DFT results

Crystal, Space group, Case, Functional, Remark, Specific surface energy [J/m²]
Nb2 Ru1 (10-10) surface, #164, 15.6 Å film, AM05, doubtful: it includes the strain energy of another functional's geometry, 2.94
Fe1 La1 P2 Ru1 (100) surface, #119, 5.9 Å film, r2SCAN meta-GGA, -, 1.80
Rh4 Ru1 (001) surface, #87, 7.5 Å film, rVV10, doubtful: it includes the strain energy of another functional's geometry, 2.86
Ga1 In1 S1 Se1 (100) surface, #31, 11.7 Å film, HSEsol, doubtful: it includes the strain energy of another functional's geometry, 0.57
La2 Mg1 Y1 (110) surface, #99, 10.4 Å film, HISS, doubtful: it includes the strain energy of another functional's geometry, 0.80
RhPt5, Cmmm, "(100) surface, 7.8 Å film", DFT (PBEsol), -, 2.30
Mg3Y3Zn2Al, P-62m, "(10-10) surface, 13.1 Å film", r2SCAN+SOC, doubtful: it includes the strain energy of another functional's geometry, 1.32
Ti2PBi, P63/mmc, "(11-20) surface, 9.1 Å film", HSE06 hybrid DFT, doubtful: it includes the strain energy of another functional's geometry, 1.46
Cl6 Rb2 Re1 (111) surface, #225, 11.5 Å film, DFT (PBEsol), not the ground state, 0.07
Co3 Ir2 (110) surface, #139, 3.7 Å film, DFT (PBEsol), -, 3.08
Ba1 Cu2 Si1 (10-10) surface, #194, 3.6 Å film, optB88-vdW, doubtful: it includes the strain energy of another functional's geometry, 1.10
Ag3 Mg4 Rh2 (0001) surface, #164, 8.4 Å film, r2SCAN meta-GGA, -, 1.17
CrIr, Pmma, "(100) surface, 8.3 Å film", SevenNet-l3i5 (machine-learned potential), -, 2.69
Nb1 Pd1 (110) surface, #123, 11.8 Å film, r2SCAN meta-GGA, -, 2.26
InZnVF6, P312, "(11-20) surface, 5.3 Å film", DFT (PBEsol), -, 0.28
Cd1 O6 Te1 Ti1 (11-20) surface, #149, 5.2 Å film, DFT (PBEsol), -, 1.05
Cu1 La1 Rh1 Zn1 (11-20) surface, #160, 4.3 Å film, r2SCAN meta-GGA, -, 1.25
Co1 Ni3 Pt3 (010) surface, #44, 9.0 Å film, DFT-LDA, doubtful: it includes the strain energy of another functional's geometry, 2.87
ZrTiPd, I4mm, "(100) surface, 7.9 Å film", optPBE-vdW, doubtful: it includes the strain energy of another functional's geometry, 2.00
Cd4 Se5 Sn1 (100) surface, #139, 8.0 Å film, PET-MAD-S 1.6 (machine-learned potential), -, 0.33
Ag2 Co1 Cu1 (11-20) surface, #160, 4.1 Å film, PET-OMat-S (machine-learned potential), -, 1.15
La1 Mg2 Pd1 (100) surface, #63, 10.7 Å film, optB88-vdW, doubtful: it includes the strain energy of another functional's geometry, 1.03
LaY3S6, P21/m, "(010) surface, 4.0 Å film", PET-OMAD-S (machine-learned potential), -, 0.49
Ag1 F4 Sc1 (010) surface, #14, 5.2 Å film, r2SCAN meta-GGA, doubtful: it includes the strain energy of another functional's geometry, 0.32